First-principles data

At the r²SCAN level, GdTa4C5 (I4/m) shows a bulk modulus K of 282 GPa.
At the r²SCAN level, KPt3B2 (P6/mmm, no. 191) shows a bulk modulus K of 175 GPa.